First-principles data

amorphous SiO₂ with 4.1 OH/nm², reaction Mo(CO)6 → Mo(CO)5* + CO at a full inhibitor layer of 1,2,4-triazole (bound by triazole + OH* → C2H2N3* + H2O; 3.4 per nm²), less one molecule per cell,, 1.45 nm² slab cell, gas phase at 10 Pa | transition-state theory on HSE06-D3(BJ)//r2SCAN+rVV10 (remark: not checked against measurements; one patch of a glass that a learned potential made; the slab has a lower form; with estimated vibrations) | log10 of the net rate per site in s⁻¹, ignoring competing reactions (150 °C) -12.8 | log10 of the net rate per site in s⁻¹, ignoring competing reactions (250 °C) -10.4 | log10 of the net rate per site in s⁻¹, ignoring competing reactions (350 °C) -8.8